Simulation summary

Q: What does transition-state theory on r2SCAN+rVV10 (no better than guessing on published processes) give for the initial uptake of bis(ethylcyclopentadienyl)ruthenium after the inhibitor acetic acid (100 Pa; a full layer wherever it stays) on pristine W(110) against a methylated amorphous SiO2 model of SiOCH bearing 2.8 Si-CH3 and 1.4 OH groups per nm² (precursor pressure of 10 Pa) (remark: this method missed its lab check on sticking probabilities; first steps on ideal surfaces, not a film's selectivity; one patch of a glass that a learned potential made; the slab may have a lower form; this approach missed its lab check on selectivity; uptake on W(110) is rough)?
A: The log10 of the uptake rate ratio of W(110) to SiOCH at 150 °C is -10.5, the log10 of the uptake rate ratio of W(110) to SiOCH at 250 °C is -9.7 and the log10 of the uptake rate ratio of W(110) to SiOCH at 350 °C is -9.0.